Simulation summary

With r²SCAN, we obtain for a neutral Pt-site vacancy (V$_\text{Pt}$) in Ga$_8$Pt$_6$Si [R-3] (30-atom cell, chemical potentials of the pure elements) a defect formation energy of 1.98 eV.
With PET-MAD-S 1.6 (machine-learned potential), we obtain for IrRaNaH$_6$ [F-43m] (remark: without LO-TO splitting) a highest phonon wavenumber at q = 0 (without LO–TO splitting) of 1983 1/cm.
Calculations on Cd$_9$Al$_3$Mn$_2$ [C2] with PET-OMat-S (machine-learned potential) yield a K$_0$ of 68 GPa.
With DFT-LDA, we obtain for the ZnCa(101) surface [Pm-3m] (thickness t = 10.2 Å) a work function φ of 3.25 eV.
Calculations on a neutral Te-site vacancy (V$_\text{Te}$) in MoTaSe$_3$Te [Pmm2] (24-atom cell, chemical potentials of the pure elements) with HSE (remark: doubtful: it includes the strain energy of another functional's geometry) yield a defect formation energy of 2.12 eV.
Calculations on a neutral Br-site vacancy (V$_\text{Br}$) (site 3 of 4) in a sheet of triniobium octabromide (Nb$_3$Br$_8$) (Br-rich case, periodic cell with 33 atoms) with GGA-PBEsol yield a defect formation energy of 3.05 eV.
With HSE, we obtain for K2LiSb [Cmcm] a ΔH$_f$ of -0.55 eV/atom.
With PBE0, we obtain for a neutral H vacancy (site 1 of 3) in CsB3H8 [Cmcm] (72-atom cell) a calculated energy gap between occupied and unoccupied states of 2.688 eV, a cell spin magnetic moment of 1 Bohr magnetons and a maximum site-projected spin moment of 0.060 Bohr magnetons.
With HISS, we obtain for the (100) surface of CdC4N2H4Cl2 [C2/m] (5.8 Å film) an ionization potential of 7.64 eV.
With rMS-RPBEl, we obtain for the (0001) surface of IrAl3 [P63/mmc] (7.7 Å film) a surface formation energy of 1.58 J m-2.
Calculations on the Ru$_4$Zr$_5$Hf(110) surface [P4/mmm] (thickness t = 4.6 Å) with HSE yield a calculated VBM–CBM gap of 0.00 eV.
Calculations on a neutral W vacancy (next to 2 Ti and 6 W) in Ti3W5 [C2/m] (24-atom cell) with GGA-PBEsol yield a DOS near E$_F$ (about ±0.4 eV) of 1.040 states/eV per atom.
Calculations on a thin (110)-oriented layer of SnPd$_5$ (slab thickness ca. 9 Å, Miller indices {111} in the underlying cubic lattice, Ni substitution at the outermost Pd positions) with HSE yield a DOS near E$_F$ (about ±0.2 eV) of 0.321 states/eV per atom, a spin polarization P close to the Fermi level of -6.17 % and a maximum site-projected spin moment of 1.037 Bohr magnetons.
With r2SCAN0, we obtain for Cd substituting for In in InAl4P2As3 [I-4m2] (1 in 5) a calculated energy gap between occupied and unoccupied states of 0.000 eV and a maximum site-projected spin moment of 0.082 Bohr magnetons.
With r²SCAN, we obtain for a neutral Te-site vacancy (V$_\text{Te}$) in RbSbTe$_2$ [R-3m] (28-atom cell, chemical potentials of the pure elements) a defect formation energy of 2.04 eV.
Calculations on GdMg$_6$Ca [P-6m2] with GGA-PBEsol yield a unit cell dimension a of 6.708 Å, a lattice constant c of 5.231 Å, a density ρ of 2.795 g cm⁻³, a mean nearest-neighbor separation of 3.234 Å and an average distance between Gd and its 12 nearest neighbours of 3.313 Å.
Calculations on the W$_2$Nb$_5$Ta(100) surface [I4/mmm] (thickness t = 11.4 Å) with GGA-PBEsol yield a surface formation energy of 2.64 J m-2.
Calculations on Te substituting for P in V5P3 [P63/mcm] (1 in 12) with GGA-PBEsol yield a DOS near E$_F$ (about ±0.4 eV) of 0.908 states/eV per atom.
Calculations on a substitutional Ag impurity at the Mo site (Ag$_\text{Mo}$) in MoW$_2$Ta$_3$ [Cmmm] (16.7% Ag doping) with GGA-PBEsol yield a DOS near E$_F$ (about ±0.4 eV) of 0.669 states/eV per atom.
Calculations on a substitutional Cl impurity at the Se site (Cl$_\text{Se}$) (next to 1 Ir and 2 Sn) in SnIrSe$_4$ [C2/m] (1 in every 24 substituted) with r2SCAN-L yield a DOS near E$_F$ (about ±0.4 eV) of 0.568 states/eV per atom.
Calculations on the Cu$_3$Ni(11-20) surface [R-3m] (thickness t = 6.2 Å) with r²SCAN yield a surface formation energy of 2.05 J m-2.
Calculations on Al$_5$Ag [P3m1] with r²SCAN yield a DOS near E$_F$ (about ±0.4 eV) of 0.342 states/eV per atom.
Calculations on an atomically thin sheet of In$_8$Te$_3$Se$_3$S$_2$ with PET-MAD-S 1.6 (machine-learned potential) yield a mixing energy relative to isostructural In$_4$Se$_3$S and In$_4$Te$_3$S sheets of 0.221 meV atom⁻¹.
With DFT-LDA, we obtain for CuTiZr [P4/nmm] a DOS near E$_F$ (about ±0.2 eV) of 0.708 states/eV per atom.